DFT results

We ran HSE06 on interstitial O adjacent to interstitial O in m-HfO2 (charge -1, spin 1/2, about C1 symmetry, nucleus: Hf with 8 O at 2.06 to 2.31 Å, 2.09 Å from the atom with the most spin) (remark: this charge is never the stable one; the isotropic part lacks core polarization) and found that its ¹⁷⁷Hf Fermi contact hyperfine interaction is -28.1 MHz and its ¹⁷⁷Hf anisotropic hyperfine parameter b (A∥ = a + 2b) is -0.62 MHz.